Calculated properties

We ran r2SCAN+rVV10 on CsAgHfS₃ in P2₁/m and found that its cell volume per atom is 25.3 A^3/atom.
We ran r²SCAN on Ti₂VCo₃ in P3̄m1 and found that its ΔEf is -0.32 eV/atom.